Computed values

At the r²SCAN level, Al$_2$LiPd in Fm-3m (remark: without LO-TO splitting) shows a highest zone-center phonon of 442 cm-1.